Simulation summary

Crystal  Space group  Case  Functional  Density of states within about 0.2 eV of the Fermi level [states/eV per atom]
WTiSi2  Pmc21  -1% uniaxial strain along [001]  DFT-PBE  0.686